[r2SCAN] cobalt disilicide (CoSi₂) (space group Fm3̄m), free-standing (111) slab, 1.23 nm thick,, 12 atomic layers, both faces Si-terminated and cut 0.77 Å above the next Co layer, with 8.2 O atoms/nm² adsorbed in an ordered layer on the top face, 300 K, current along [10-1] (remark: not checked against measurements): ballistic conductance per width (Fermi level shifted by -0.2 eV) = 12.5 G₀/nm, ballistic conductance per width (Fermi level shifted by -0.1 eV) = 12.3 G₀/nm, ballistic conductance per width (Fermi level shifted by +0.1 eV) = 12.0 G₀/nm, ballistic conductance per width (Fermi level shifted by +0.2 eV) = 11.1 G₀/nm
[RPBE on rescaled r²SCAN geometries] copper (Cu) (space group Fm3̄m), free-standing (110) slab, 1.14 nm thick,, 9 atomic layers, 300 K, current along [001] (remark: not checked against measurements): ballistic conductance per width (Fermi level shifted by -0.2 eV) = 13.2 G₀/nm, ballistic conductance per width (Fermi level shifted by -0.1 eV) = 13.3 G₀/nm, ballistic conductance per width (Fermi level shifted by +0.1 eV) = 13.6 G₀/nm, ballistic conductance per width (Fermi level shifted by +0.2 eV) = 13.8 G₀/nm
[PBEsol on rescaled r²SCAN geometries] metallic rhodium (Rh) (space group Fm3̄m), free-standing (110) slab, 1.35 nm thick,, 10 atomic layers, 300 K, current along [001] (remark: not checked against measurements; functionals differ widely on its moments): ballistic conductance per width (Fermi level shifted by -0.2 eV) = 24.2 G₀/nm, ballistic conductance per width (Fermi level shifted by -0.1 eV) = 23.4 G₀/nm, ballistic conductance per width (Fermi level shifted by +0.1 eV) = 25.7 G₀/nm, ballistic conductance per width (Fermi level shifted by +0.2 eV) = 28.1 G₀/nm
[PBEsol on rescaled r²SCAN geometries] ruthenium monoaluminide (RuAl) (space group Pm3̄m), free-standing (110) slab, 1.9 nm thick,, 9 atomic layers, 300 K, current along [1-10] (remark: not checked against measurements; functionals differ widely on its moments): ballistic conductance per width = 22.9 G₀/nm, ballistic conductance per cross-sectional area = 0.937 ×10¹⁵ S/m², ratio to the bulk's ballistic conductance per area = 0.684, ratio to the bulk's conductivity (at the same constant relaxation time) = 0.538
[PBEsol on rescaled r²SCAN geometries] iridium (Ir) (space group Fm3̄m), free-standing (100) slab, 0.77 nm thick,, 4 atomic layers, 300 K, current along [011] (remark: not checked against measurements): ballistic conductance per width (Fermi level shifted by -0.2 eV) = 20.3 G₀/nm, ballistic conductance per width (Fermi level shifted by -0.1 eV) = 22.5 G₀/nm, ballistic conductance per width (Fermi level shifted by +0.1 eV) = 20.7 G₀/nm, ballistic conductance per width (Fermi level shifted by +0.2 eV) = 17.7 G₀/nm
[r2SCAN] molybdenum monophosphide (MoP) (space group P6̄m2), free-standing (101̄0) slab, 0.84 nm thick,, 6 atomic layers, unlike faces with the top one P-terminated, with 9.7 H atoms/nm² adsorbed in an ordered layer on the top face, 300 K, current along [0001] (remark: not checked against measurements): ballistic conductance per width (Fermi level shifted by -0.2 eV) = 6.75 G₀/nm, ballistic conductance per width (Fermi level shifted by -0.1 eV) = 7.93 G₀/nm, ballistic conductance per width (Fermi level shifted by +0.1 eV) = 7.01 G₀/nm, ballistic conductance per width (Fermi level shifted by +0.2 eV) = 5.92 G₀/nm
[PBEsol on rescaled r²SCAN geometries] nickel monoaluminide (NiAl) (space group Pm3̄m), free-standing (111) slab, 1.07 nm thick,, 13 atomic layers, both faces Al-terminated, with 7.1 F atoms/nm² adsorbed in an ordered layer on the top face, 300 K, current along [10-1] (remark: not checked against measurements): ballistic conductance per width (Fermi level shifted by -0.2 eV) = 10.6 G₀/nm, ballistic conductance per width (Fermi level shifted by -0.1 eV) = 9.07 G₀/nm, ballistic conductance per width (Fermi level shifted by +0.1 eV) = 10.2 G₀/nm, ballistic conductance per width (Fermi level shifted by +0.2 eV) = 9.74 G₀/nm
[RPBE on rescaled r²SCAN geometries] tantalum metal (Ta) (space group Im3̄m), free-standing (111) slab, 0.48 nm thick,, 5 atomic layers, 300 K, current along [1-21] (remark: not checked against measurements; functionals differ widely on its moments): ballistic conductance per width = 4.63 G₀/nm, ballistic conductance per cross-sectional area = 0.744 ×10¹⁵ S/m², ratio to the bulk's ballistic conductance per area = 0.438, ratio to the bulk's conductivity (at the same constant relaxation time) = 0.253
[PBEsol + non-self-consistent spin-orbit coupling on rescaled r²SCAN geometries] IrAl (space group Pm-3m), free-standing 1.06 nm thick (110) film, 5 atomic layers, with 7.9 Cl atoms/nm² adsorbed in an ordered layer on the top face, 300 K, current along [001] (remark: not checked against measurements; the adsorbed atoms are so close that they probably repel and overlap): ballistic conductance per width (Fermi level shifted by -0.2 eV) = 9.93 G₀/nm, ballistic conductance per width (Fermi level shifted by -0.1 eV) = 9.57 G₀/nm, ballistic conductance per width (Fermi level shifted by +0.1 eV) = 8.18 G₀/nm, ballistic conductance per width (Fermi level shifted by +0.2 eV) = 7.31 G₀/nm
[PBEsol + non-self-consistent spin-orbit coupling on rescaled r²SCAN geometries] elemental silver (Ag) (space group Fm3̄m), free-standing (110) slab, 0.44 nm thick,, 3 atomic layers, 300 K, current along [001] (remark: not checked against measurements): ballistic conductance per width = 5.23 G₀/nm, ballistic conductance per cross-sectional area = 0.944 ×10¹⁵ S/m², ratio to the bulk's ballistic conductance per area = 1.08, ratio to the bulk's conductivity (at the same constant relaxation time) = 0.935
[PBEsol on rescaled r²SCAN geometries] rhodium aluminide (RhAl) (space group Pm3̄m), free-standing (110) slab, 0.84 nm thick,, 4 atomic layers, 300 K, current along [1-10] (remark: not checked against measurements): ballistic conductance per width = 4.75 G₀/nm, ballistic conductance per cross-sectional area = 0.438 ×10¹⁵ S/m², ratio to the bulk's ballistic conductance per area = 1.04, ratio to the bulk's conductivity (at the same constant relaxation time) = 0.815
[RPBE on rescaled r²SCAN geometries] TiSi2 (space group Fddd), free-standing 1.7 nm thick (001) film, with a the shortest axis and c the longest, 8 atomic layers, 300 K, current along [1-10] (remark: not checked against measurements): ballistic conductance per width = 10.5 G₀/nm, ballistic conductance per cross-sectional area = 0.473 ×10¹⁵ S/m², ratio to the bulk's ballistic conductance per area = 0.771, ratio to the bulk's conductivity (at the same constant relaxation time) = 0.503
[RPBE on rescaled r²SCAN geometries] nickel monosilicide (NiSi) (space group Pnma), free-standing (100) slab, 0.77 nm thick,, 12 atomic layers, both faces Si-terminated and cut 0.87 Å above the next Ni layer, 300 K, current along [001] (remark: not checked against measurements): ballistic conductance per width (Fermi level shifted by -0.2 eV) = 4.92 G₀/nm, ballistic conductance per width (Fermi level shifted by -0.1 eV) = 4.71 G₀/nm, ballistic conductance per width (Fermi level shifted by +0.1 eV) = 3.73 G₀/nm, ballistic conductance per width (Fermi level shifted by +0.2 eV) = 4.18 G₀/nm
[RPBE on rescaled r²SCAN geometries] scandium trialuminide (Al₃Sc) (space group Pm3̄m), free-standing (100) slab, 0.61 nm thick,, 3 atomic layers, both faces Al-terminated, with 6 N atoms/nm² adsorbed in an ordered layer on the top face, 300 K, current along [011] (remark: not checked against measurements): ballistic conductance per width (Fermi level shifted by -0.2 eV) = 4.46 G₀/nm, ballistic conductance per width (Fermi level shifted by -0.1 eV) = 3.42 G₀/nm, ballistic conductance per width (Fermi level shifted by +0.1 eV) = 2.65 G₀/nm, ballistic conductance per width (Fermi level shifted by +0.2 eV) = 2.90 G₀/nm
[PBEsol + non-self-consistent spin-orbit coupling on rescaled r²SCAN geometries] Mo (space group Im-3m), free-standing 2.28 nm thick (111) film, 25 atomic layers, 300 K, current along [1-21] (remark: not checked against measurements): ballistic conductance per width (Fermi level shifted by -0.2 eV) = 15.8 G₀/nm, ballistic conductance per width (Fermi level shifted by -0.1 eV) = 15.0 G₀/nm, ballistic conductance per width (Fermi level shifted by +0.1 eV) = 13.2 G₀/nm, ballistic conductance per width (Fermi level shifted by +0.2 eV) = 15.2 G₀/nm
[RPBE on rescaled r²SCAN geometries] moly disilicide (MoSi₂) (space group I4/mmm), free-standing (101) slab, 0.59 nm thick,, 6 atomic layers, both faces Si-terminated and cut 0.99 Å above the next Mo layer, with 7.4 F atoms/nm² adsorbed in an ordered layer on the top face, 300 K, current along [1-1-1] (remark: not checked against measurements): ballistic conductance per width (Fermi level shifted by -0.2 eV) = 2.26 G₀/nm, ballistic conductance per width (Fermi level shifted by -0.1 eV) = 2.58 G₀/nm, ballistic conductance per width (Fermi level shifted by +0.1 eV) = 2.69 G₀/nm, ballistic conductance per width (Fermi level shifted by +0.2 eV) = 2.30 G₀/nm
[RPBE on rescaled r²SCAN geometries] tungsten monocarbide (WC) (space group P6̄m2), free-standing (0001) slab, 2.98 nm thick,, 21 atomic layers, both faces W-terminated, 300 K, current along [1-100] (remark: not checked against measurements): ballistic conductance per width = 12.1 G₀/nm, ballistic conductance per cross-sectional area = 0.312 ×10¹⁵ S/m², ratio to the bulk's ballistic conductance per area = 1.14, ratio to the bulk's conductivity (at the same constant relaxation time) = 1.10
[PBEsol on rescaled r²SCAN geometries] Al (space group Fm-3m), free-standing 0.46 nm thick (111) film, 2 atomic layers, 300 K, current along [10-1] (remark: not checked against measurements): ballistic conductance per width (Fermi level shifted by -0.2 eV) = 10.1 G₀/nm, ballistic conductance per width (Fermi level shifted by -0.1 eV) = 10.2 G₀/nm, ballistic conductance per width (Fermi level shifted by +0.1 eV) = 10.0 G₀/nm, ballistic conductance per width (Fermi level shifted by +0.2 eV) = 9.50 G₀/nm
[PBEsol on rescaled r²SCAN geometries] Ru (space group P63/mmc), free-standing 1.35 nm thick (11-20) film, 10 atomic layers, 300 K, current along [0001] (remark: not checked against measurements; functionals differ widely on its moments): ballistic conductance per width (Fermi level shifted by -0.2 eV) = 19.8 G₀/nm, ballistic conductance per width (Fermi level shifted by -0.1 eV) = 20.0 G₀/nm, ballistic conductance per width (Fermi level shifted by +0.1 eV) = 19.2 G₀/nm, ballistic conductance per width (Fermi level shifted by +0.2 eV) = 21.6 G₀/nm
[r2SCAN] wolfram (W) (space group Im3̄m), free-standing (111) slab, 0.46 nm thick,, 5 atomic layers, 300 K, current along [1-21] (remark: not checked against measurements; very sensitive to the Fermi level): ballistic conductance per width (Fermi level shifted by -0.2 eV) = 4.21 G₀/nm, ballistic conductance per width (Fermi level shifted by -0.1 eV) = 3.50 G₀/nm, ballistic conductance per width (Fermi level shifted by +0.1 eV) = 1.49 G₀/nm, ballistic conductance per width (Fermi level shifted by +0.2 eV) = 2.08 G₀/nm